ordered Hf0.5Ti0.5NbN2 [P2/m] was studied in PET-MAD-S 1.6 (machine-learned potential) (remark: without LO-TO splitting), where its highest optical phonon frequency at Γ equals 579 cm-1.